tantalum triselenide (space group P2₁/m) (structure optimized with r2SCAN, axes chosen so that c > a > b) was studied in r2SCAN + spin-orbit coupling (remark: without dispersion, so weakly bound layers or chains may lie too far apart; its Fermi surface is small, so slight doping could change this greatly), where its product ρλ of resistivity and mean free path (constant mean free path, from the conductivity's mean over directions) equals 192 ×10⁻¹⁶ Ω m².
Within HSE06 hybrid DFT, Cl interstitial in low-density amorphous InGaZnO₄ (4.75 g/cm³) (at a site hosting a chloride anion at q = -1, Cl coordinated to two Zn (2.25 Å, 2.67 Å), E_F = E_C, ½Cl₂ reference) (remark: a learned potential made the glass; not checked against measurements; one site in one model) is found to have a formation energy (charge -1) of -2.35 eV.
Interstitial Hf diffusion in B4 zinc oxide (path: the lowest for long-range travel within one plane, charge +4) was studied in r2SCAN meta-GGA (remark: it may have changed its form; not checked against measurements), where its migration barrier at -2% biaxial strain in the (001) plane equals 1.676 eV.
Within HSE06 (partly with r2SCAN force constants) + T-matrix and Boltzmann transport, Mg replacing Hf in monoclinic hafnium oxide (-2 charge state, excluding phonon scattering by free carriers, isotropic average) (remark: the same calculation in r2SCAN missed its lab check on dopants that give free carriers; the defect's scattering is probably a little low; the host's anharmonic force constants fit less well than usual) is found to have a threshold defect concentration (lowering the lattice thermal conductivity at 300 K by 10%) of 5.5e+19 cm⁻³ and a threshold defect concentration (lowering the lattice thermal conductivity at 300 K by 50%) of 8e+20 cm⁻³.
The reaction Al(acac)* + 2 F* → Al vacancy + AlF2(acac)(g) at a top Al atom (originally bonded to 4 F and 2 O) on amorphous AlOF (in a rebuilt form of the surface, 1.39 nm² cell) was studied in rev-vdW-DF2//r2SCAN+rVV10 (remark: not checked against measurements; one site of one small amorphous model), where its desorption energy of the etch product equals 4.50 eV.
Within ωB97M-V without VV10//ωB97X-D3(BJ), gaseous AuBr2 (name: gold dibromide) is found to have a dipole moment of 0.00 D.
Within binary-encounter-Bethe (BEB) theory on Hartree-Fock orbitals with an ωB97M-V threshold, gaseous Ru(acac) (name: (acetylacetonato)ruthenium) (remark: not checked against measurements; Hartree-Fock's electronic state may differ from DFT's; a ground state's spin is unsure) is found to have an electron-impact ionization rate coefficient (Maxwellian electrons, kT = 2 eV) of 1.2e-15 m³/s, an electron-impact ionization rate coefficient (Maxwellian electrons, kT = 3 eV) of 6.5e-15 m³/s, an electron-impact ionization rate coefficient (Maxwellian electrons, kT = 5 eV) of 3.3e-14 m³/s and an electron-impact ionization rate coefficient (Maxwellian electrons, kT = 10 eV) of 1.5e-13 m³/s.
CH₃CH₂CHC on Si-terminated NbSi₂(101̄2) was studied in optB88-vdW//rev-vdW-DF2 (remark: the same calculation in rev-vdW-DF2 missed its lab check), where its formation energy (against CH4(g) and H2(g)) equals 2.80 eV.
Sb replacing Al in corundum (alumina) (charge +2, atom: Al with 6 O at 1.80 to 2.10 Å, 2.8 Å from the defect) was studied in HSE06 ΔSCF on r2SCAN geometries (remark: such values missed their lab check, which had only other elements), where its core-level Al 2p binding-energy shift (relative to the perfect crystal) equals 1.22 eV.
the intermediate in the aqueous cleavage of the Si-H bond of SiH(SiH3)2-H (a cluster model of silicon) by OH⁻ (6 further explicit waters, etchant at 1 mol/L, associative path; at this point: adduct) was studied in ωB97M-V/SMD//B3LYP-D4, where its Si-H Wiberg bond order (bond to the leaving group) equals 0.89, its intrinsic atomic orbital charge on the central Si equals 0.54 e, its intrinsic atomic orbital charge on the leaving H equals -0.18 e and its Si-O Wiberg bond order (new bond) equals 0.40.
Within scalar-relativistic Hartree-Fock, an isolated neutral Li–Fe atom pair (unrestricted formalism, lowest electronic state obtained) (remark: unlike r2SCAN's) is found to have a net number of unpaired spins (0.8 Å apart) of 3, a net number of unpaired spins (0.9 Å apart) of 3 and a net number of unpaired spins (1 Å apart) of 3.
CH₃C-covered Al/Sc-terminated Al₃Sc(111) (lateral cell area: 1.16 nm²) was studied in rev-vdW-DF2, where its work function (0.9 per nm²) equals 4.29 eV, its mean Bader charge per adsorbate (0.9 per nm²) equals -1.79 e, its work function (2.6 per nm²) equals 4.09 eV, its mean Bader charge per adsorbate (2.6 per nm²) equals -1.89 e, its work function (3.4 per nm²) equals 3.81 eV and its mean Bader charge per adsorbate (3.4 per nm²) equals -2.04 e.